Computed values

Compound; Symmetry; System; Theory; Result
SrCaMg4In2O2; No. 123; 1:1 superlattice; r²SCAN; "density 4.130 g/cm³; mean distance to the nearest neighbour 2.464 Å; lattice constant a 4.477 Å; lattice constant c 9.761 Å; mean distance from Ca to its 2 nearest neighbours 2.348 Å; mean distance from Sr to its 2 nearest neighbours 2.533 Å"
Ta2Rh2CuAu; No. 99; 2:2 superlattice; PBEsol; volume 15.2 Å³/atom